According to r²SCAN, PdRh3Fe2 (space group #123) has a Fe atomic magnetic moment μ(Fe) of 3.41 μB and a Pd atomic magnetic moment μ(Pd) of 0.36 μB. At the r²SCAN level, Zn2K3F9 (space group #164) shows a Zn atomic magnetic moment μ(Zn) of 0.26 μB. According to r²SCAN+rVV10, Na4Pu3HfTe8 (space group R-3m) has a Pu atomic magnetic moment μ(Pu) of 5.14 μB and a Hf atomic magnetic moment μ(Hf) of 0.11 μB. According to r²SCAN+rVV10, KHgPuS3 (space group Cmcm) has a Pu atomic magnetic moment μ(Pu) of 4.77 μB. At the r²SCAN level, GdK3F6 (space group #14) shows a Gd atomic magnetic moment μ(Gd) of 6.83 μB. According to r²SCAN, Co4TaSc3 (space group #123) has a Ta atomic magnetic moment μ(Ta) of -0.17 μB. At the r²SCAN level, Mn5Ge2 (space group #72) shows a Ge atomic magnetic moment μ(Ge) of -0.04 μB. According to r²SCAN, Zn4Ni15Zr (space group #123) has a Zr atomic magnetic moment μ(Zr) of -0.06 μB. At the r²SCAN level, FePd14Pt (space group Amm2) shows a Fe atomic magnetic moment μ(Fe) of 3.61 μB and a Pt atomic magnetic moment μ(Pt) of 0.51 μB. According to r²SCAN, Ni9CoCr2 (space group #123) has a Cr atomic magnetic moment μ(Cr) of 2.65 μB and a Co atomic magnetic moment μ(Co) of 2.17 μB. At the r²SCAN level, NiCu6GeS8 (space group #216) shows a Ni atomic magnetic moment μ(Ni) of 0.74 μB. According to r²SCAN, YbF2 (space group P42/mnm) has an Yb atomic magnetic moment μ(Yb) of 0.07 μB.